DFT results

harmonic transition-state theory on RPBE//rev-vdW-DF2 gives the decomposition SiClF* → SiCl* + F* over Ni-terminated δ-Ni2Si(100), indexed with b < a < c a log10 of the forward rate constant in s⁻¹ (200 °C) of 2.4, a log10 of the forward rate constant in s⁻¹ (300 °C) of 4.2, a log10 of the forward rate constant in s⁻¹ (400 °C) of 5.5 and a log10 of the backward rate constant in s⁻¹ (300 °C, per site at unit coverages) of 6.5.
rev-vdW-DF2 gives decomposition of adsorbed CHCO to adsorbed CH and adsorbed CO on the Mo(110) surface (remark: this method missed its lab check) an activation barrier from the adsorbed reactant of 0.77 eV.
PBE0-D3(BJ) gives gaseous InMe2(SiMe3) a In-C distance (centre to ligand) of 2.173 Å, a In-Si distance (centre to ligand) of 2.593 Å, an intrinsic atomic orbital charge on the central In of 0.72 e and a Bader charge on the central In of 0.93 e.
transition-state theory on optB88-vdW//r²SCAN+rVV10 (no better than guessing on published processes) gives the initial uptake of (2,4-dimethylpentadienyl)(ethylcyclopentadienyl)ruthenium after the inhibitor acetylacetone (enol) (100 Pa; a full layer wherever it stays) on bare Ru(0001) versus methylated amorphous SiO2 (a model of SiOCH), with 2.8 Si-CH3 and 1.4 OH per nm² (precursor supplied at 10 Pa) (remark: r2SCAN+rVV10 missed its lab check on sticking probabilities; first steps on ideal surfaces, not a film's selectivity; one patch of a glass that a learned potential made; the slab may have a lower form; this approach missed its lab check on selectivity; uptake on Ru(0001) may be too high; uptake on SiOCH may be too low) a log10 of the uptake rate on Ru(0001) over that on SiOCH (250 °C) of -1.1 and a log10 of the uptake rate on Ru(0001) over that on SiOCH (350 °C) of -1.3.
transition-state theory on PBE0-D3(BJ) gives the gas-phase reaction SiH3(NsBu2) → SiH(NsBu2) + H2 (remark: not checked against measurements) a log10 of the high-pressure rate constant in s⁻¹ (200 °C) of -13.2, a log10 of the high-pressure rate constant in s⁻¹ (300 °C) of -8.6 and a log10 of the high-pressure rate constant in s⁻¹ (400 °C) of -5.3.
PBEsol (partly with r²SCAN force constants) + T-matrix and Boltzmann transport predicts that boron at an interstitial site (B_i) in wurtzite gallium nitride ([defect] = 1×10²⁰ cm⁻³, q = +3, ignoring scattering from mobile carriers) (remark: the same calculation in r2SCAN missed its lab check on dopants that give free carriers; the defect's scattering is probably a little low; from a small supercell, whose images affect the defect strongly; rough, as an atom is too loosely held to be harmonic; the force constants are rough) has a mean phonon-defect scattering rate from the force-constant change alone (1 THz) of 11 ns⁻¹, a mean phonon-defect scattering rate from the force-constant change alone (1.5 THz) of 130 ns⁻¹, a mean phonon-defect scattering rate from the force-constant change alone (2 THz) of 190 ns⁻¹, a mean phonon-defect scattering rate from the force-constant change alone (3 THz) of 88 ns⁻¹, a mean phonon-defect scattering rate from the force-constant change alone (4 THz) of 100 ns⁻¹ and a mean phonon-defect scattering rate from the force-constant change alone (6 THz) of 120 ns⁻¹.
r2SCAN meta-GGA predicts that V_O near the a-HfO2/a-InGaZn4O7 interface (5.4 Å into the amorphous HfO2 from interface 1, total charge +2, reaction: H in the O vacancy + H on a nearby anion → the vacancy + H2) (remark: one path at one site in one model; only H's modes are counted, with one too many at the saddle; not checked against measurements) has a zero-point correction to the forward barrier (with hydrogen) of -0.108 eV, a zero-point correction to the forward barrier (with deuterium) of -0.077 eV, a zero-point correction to the reverse barrier (with hydrogen) of -0.057 eV, a zero-point correction to the reverse barrier (with deuterium) of -0.040 eV, a zero-point correction to the reaction energy (with hydrogen) of -0.051 eV and a zero-point correction to the reaction energy (with deuterium) of -0.036 eV.
r²SCAN on r²SCAN+rVV10 geometries gives a surface Al atom (bonded to 6 Ni and 2 Al, and to O of the adsorbate; 0.2 Å above the adsorbate-free surface's top heavy atom) beside intact adsorbed MeOH on bare (110) face of NiAl (coverage 1.08 × 10¹⁴ cm⁻²) a Bader charge of Al (ground state) of 1.76 e and a Bader charge of Al (with the core hole, counting its charge) of 0.33 e.
r²SCAN+rVV10//rev-vdW-DF2 predicts that the surface reaction HCN(a) → CH(a) + N(a) on Ru(0001) at a pre-existing CH coverage of 9.8 nm⁻² (simulation cell of 1.02 nm² in the surface plane) (remark: the same calculation in rev-vdW-DF2 missed its lab check on clean surfaces' barriers; any barrier to entering the layer is left out) has an energy of the transition state relative to the gas-phase reactant of -0.73 eV.
r²SCAN+rVV10 predicts that the reaction O-H* + HfCl4 → O-HfCl3* + HCl at a full inhibitor layer of acetylacetone (enol) (bound by Hacac + OH* → C5H7O2* + H2O; 3.1 per nm²) on amorphous Ta2O5 with 4.7 OH per nm² (1.27 nm² cell) (remark: one patch of a glass that a learned potential made; the slab has a lower form) has a reacting H-Cl distance at the transition state of 1.40 Å, a reacting Hf-O distance at the transition state of 2.06 Å, a reacting O-H distance at the transition state of 1.43 Å and a reacting Hf-Cl distance at the transition state of 3.16 Å.
r²SCAN+rVV10 gives single Sn atom on free-standing graphene with a six-atom vacancy (one ring removed) whose 6 edge atoms are each terminated by one H (at the highest point of the minimum-energy path through the sheet) a distance from the sheet's mid-plane of 0.00 Å, a Bader charge of Sn of 0.78 e, a Hirshfeld moment of Sn of 0.00 μB, a net spin moment of 0 μB, a shortest Sn-C distance of 2.25 Å and a deformation energy of the sheet of 2.84 eV.
ωB97M-V/SMD//B3LYP-D4 gives the aqueous oxidation of the Si-H bond of Si(OSiH3)2(SiH3)-H (a cluster model of silicon's native oxide) by HO2⁻ (with 3 extra water molecules treated explicitly, 1 mol L⁻¹ etchant, oxidation via a multistep mechanism) (remark: this method missed its lab check) a gas-phase electronic part of the Gibbs energy barrier at 25 °C of 72.5 kJ/mol, a continuum solvation part of the Gibbs energy barrier at 25 °C of -7.0 kJ/mol, a zero-point part of the Gibbs energy barrier at 25 °C of -9.1 kJ/mol, a thermal enthalpy part of the Gibbs energy barrier at 25 °C of 0.3 kJ/mol and an entropic (-TΔS) part of the Gibbs energy barrier at 25 °C of 0.4 kJ/mol.